First-principles data

compound & system & functional & remark & result \\
\hline
surface reaction MoOF$_4$_ads → MoOF$_3$_ads + F_ads on Mo(110) with 10.7 × 10¹⁴ cm⁻² of preadsorbed NH & 1.12 nm² cell & r2SCAN+rVV10//rev-vdW-DF2 & the same calculation in rev-vdW-DF2 missed its lab check on clean surfaces' barriers; the barrier may be too high, as the path starts above the reactants' lowest state; the layer rearranges into a higher form than its reference, and a lower one may exist & E$_{TS}$ − E$_{IS}$, with the adsorbed reactant as initial state 0.64 eV; E$_a$,app (from the gas-phase reactant) -2.33 eV; change in apparent activation energy relative to the clean surface, both measured from the gas phase 1.77 eV \\
reaction Sc(N(CH3)2)3* → Sc(CH3NCH2)(N(CH3)2)2* + H* on Al/Sc-terminated Al3Sc(111) precovered with 3.4 CH3CH(CH2)CH3 per nm² & 2.03 nm² cell & r2SCAN+rVV10//rev-vdW-DF2 & the same calculation in rev-vdW-DF2 missed its lab check on clean surfaces' barriers & E$_{TS}$ − E$_{IS}$, with the adsorbed reactant as initial state 1.26 eV; E$_a$,app (from the gas-phase reactant) 0.38 eV \\
reaction Al(iPr-amd)Cl* → Al(iPr-amd)* + Cl* on Al/Cu-terminated θ-CuAl2(101) & iPr-amd: N,N'-diisopropylacetamidinate & r2SCAN+rVV10//rev-vdW-DF2 & the same calculation in rev-vdW-DF2 missed its lab check; the top lies below the separated reactants or products & E$_{TS}$ − E$_{IS}$, with the adsorbed reactant as initial state 0.31 eV \\
the reaction CH3O* → CH3* + O* on Al-terminated D023-ZrAl3(110) & - & r2SCAN+rVV10//rev-vdW-DF2 & the same calculation in rev-vdW-DF2 missed its lab check & E$_{TS}$ − E$_{IS}$, with the adsorbed reactant as initial state 1.40 eV \\